First-principles data

tetragonal Sn₃Mg₄Ca in P4/mmm, neutral antisite Ca on the Sn sublattice (8-fold site), vs. pure elements, 32 atoms/cell | hybrid DFT (HSE06) (remark: doubtful: it includes the strain energy of another functional's geometry) | defect formation energy 3.76 eV
Y6TaNbO14 in C2/m, neutral O vacancy (site 2 of 5), 44-atom cell, from the pure elements | SevenNet-l3i5 (machine-learned potential) | defect formation energy 5.07 eV
rhombohedral Cu₃Ag₄ in R3̄m, neutral N at an interstitial site, copper-rich, 28 atoms/cell | PET-OMAD-S (machine-learned potential) | defect formation energy 0.85 eV
Ba3ZrTi2O9 in P-3m1, neutral F interstitial, 30-atom cell, from the pure elements | SevenNet-0+D3(BJ) (machine-learned potential) | defect formation energy 0.98 eV
rhombohedral CuRh₂Sr₃ in R3̄c, neutral Cu monovacancy, vs. pure elements, 24 atoms/cell | DFT (r2SCAN) | defect formation energy 0.72 eV
Sc4Sb3Se in Pmm2, neutral Se vacancy, 32-atom cell, from the pure elements | DFT (LDA) (remark: doubtful: it includes the strain energy of another functional's geometry) | defect formation energy 4.84 eV
trigonal In₃AgPtIrY₃ in P3, neutral interstitial In, vs. pure elements, 27 atoms/cell | SevenNet-0 (machine-learned potential) | defect formation energy 1.36 eV
rhombohedral ordered Sc₀.₄In₀.₄Ga₀.₂N in R3̄m, neutral antisite Ga on the Sc sublattice, vs. pure elements, 30 atoms/cell | DFT (r2SCAN) | defect formation energy 4.28 eV
trigonal MoNb₂CN₂ in P3m1, neutral C monovacancy, vs. pure elements, 24 atoms/cell | r²SCAN+rVV10 | defect formation energy 3.05 eV
trigonal SnSi₆C in P3m1, neutral Si monovacancy (site 2 of 6), vs. pure elements, 32 atoms/cell | LAK (remark: doubtful: it includes the strain energy of another functional's geometry) | defect formation energy 3.51 eV
SrBiBS4 in P-1, neutral H interstitial, 28-atom cell, from the pure elements | DFT-PBEsol | defect formation energy 0.95 eV
orthorhombic C₃N in Cmmm, neutral antisite C on the N sublattice, carbon-rich, 32 atoms/cell | HSE06+D3(BJ) (remark: doubtful: it includes the strain energy of another functional's geometry) | defect formation energy 3.89 eV
tetragonal InPd₆Sb in P4/mmm, neutral Pd monovacancy (site 2 of 2), vs. pure elements, 32 atoms/cell | DFT (r2SCAN) | defect formation energy 1.14 eV
orthorhombic RhMg₄Ca in Pmma, neutral Mg monovacancy (5-fold site), vs. pure elements, 24 atoms/cell | PET-OMAD-S (machine-learned potential) | defect formation energy 1.46 eV
monoclinic ordered Mg₀.₁₂₅Zn₀.₈₇₅S₀.₁₂₅Se₀.₈₇₅ in Cm, neutral interstitial S, vs. pure elements, 32 atoms/cell | DFT-PBEsol | defect formation energy 1.62 eV
In3GaSe4 in P1, neutral In-on-Ga antisite (site 1 of 2), 32-atom cell, from the pure elements | r²SCAN+D3(BJ) | defect formation energy -0.07 eV